{"formula": "RbNa2UCl6", "sg": "R3, #146", "xc": "r²SCAN+U", "formation energy from the elements [eV per atom]": -2.2}
{"formula": "Rb3Ba2NpS6", "sg": "C2/m, #12", "xc": "r²SCAN+rVV10 shifted to the HSE06 gap", "n (λ = 589 nm, E nearly ⊥ ab)": 2.22, "refractive index along the b axis at 589 nm": 2.32, "refractive index at 589 nm in a direction 4° from the a axis": 2.34}
{"formula": "Tl3TbAs2O6", "sg": "P-3m1, #164", "xc": "r²SCAN shifted to the HSE06 gap", "real part of the refractive index at 589 nm with the electric field perpendicular to c": 2.25, "refractive index at 589 nm for light polarized along c": 2.29}
{"formula": "FrAm2Cl8", "sg": "C2/m, #12", "xc": "r²SCAN+rVV10", "V/N [Å³ per atom]": 27}
{"formula": "C8H8N2OS", "sg": "P-1, #2", "xc": "r²SCAN+rVV10", "oxygen electric field gradient (Vzz) [×10²¹ V/m²]": 17.4, "asymmetry parameter η of the O EFG tensor": 0.88, "magnitude of e²qQ/h at the O site [MHz]": 10.8, "position of the highest-frequency peak in the oxygen NQR spectrum [MHz]": 2.90, "sulfur electric field gradient (Vzz) [×10²¹ V/m²]": 21.7, "asymmetry parameter η of the S EFG tensor": 0.38}
{"formula": "PdPtSb2", "sg": "P-3m1, #164", "xc": "r²SCAN", "real dielectric function ε1(633 nm)": -14, "imaginary dielectric function ε2(633 nm)": 19}
{"formula": "Na2LiGdI6", "sg": "C2, #5", "xc": "r²SCAN+rVV10", "Gd 5d orbital occupancy per atom": 1.8, "Gd 4f orbital occupancy per atom": 7.1, "occupied Gd 4f band center relative to the valence band maximum [eV]": -4.46, "I 5p orbital occupancy per atom": 5.5, "occupied I 5p band center relative to the valence band maximum [eV]": -1.20}
{"formula": "Y4Pd3Ag", "sg": "Pmm2, #25", "xc": "r²SCAN", "ρλ figure of merit along the worst transport axis [×10⁻¹⁶ Ω m²]": 28.1}
{"formula": "Ac3FeGa2O9", "sg": "P-3m1, #164", "xc": "r²SCAN+U", "in-plane (ab) electron effective mass [m0]": 4.0, "electron m* (∥ c) [m0]": 20}
{"formula": "SnIrTe", "sg": "P21/c, #14", "xc": "r²SCAN", "energy above the ground-state hull [meV/atom]": 2, "atomization energy per atom [eV per atom]": 4.62, "density [g/cm³]": 10.65, "spin-orbit-corrected formation energy per atom [eV per atom]": -0.380}
{"formula": "La2Si3O9", "sg": "C2/m", "xc": "r²SCAN", "K/G": 2.03, "longitudinal acoustic velocity [km/s]": 7.24, "shear sound velocity [km/s]": 3.95, "average sound velocity [km/s]": 4.40, "Debye characteristic temperature [K]": 586, "κph,min [W/(m K)]": 1.7}
{"formula": "Sc2Mo4In3C3", "sg": "C2/c", "xc": "r²SCAN", "Sc 3d orbital occupancy per atom": 1.9, "Sc 3d-band center vs. EF (occupied states) [eV]": -2.53, "Mo 4d orbital occupancy per atom": 5.1, "Mo 4d-band center vs. EF (occupied states) [eV]": -3.12, "In 5s orbital occupancy per atom": 1.1, "In 5s-band center vs. EF (occupied states) [eV]": -5.96}
{"formula": "Ti2Pt3Zn2", "sg": "R-3m, #166", "xc": "r²SCAN", "C11 [GPa]": 263, "C12 [GPa]": 140, "C13 [GPa]": 96.0, "C33 [GPa]": 259, "C44 [GPa]": 7.1, "C14 [GPa]": 7.5}
{"formula": "Sc2Ir3Al", "sg": "Cmmm", "xc": "r²SCAN", "formation energy from the elements [eV per atom]": -1.1}
{"formula": "NaBaIF2", "sg": "P4mm, #99", "xc": "r²SCAN+rVV10", "⟨V_Bader⟩(Na) [Å^3]": 9.4, "⟨V_Bader⟩(Ba) [Å^3]": 25.5, "⟨V_Bader⟩(I) [Å^3]": 55.1, "⟨V_Bader⟩(F) [Å^3]": 17.9}
{"formula": "Sc4SnBiN2", "sg": "P-6m2, #187", "xc": "r²SCAN", "R at λ = 450 nm [%]": 47, "R at λ = 550 nm [%]": 54, "R at λ = 633 nm [%]": 55, "R at λ = 650 nm [%]": 55}